Calculated properties

Task: estimate the r2SCAN+rVV10 result for Ga2BaSe4 (I422, #97).
Answer: average electron effective mass 0.37 m_e